Within DFT-PBE, Rh2B [I4/mcm, no. 140] is found to have a net magnetic moment of 0.0 μB per atom.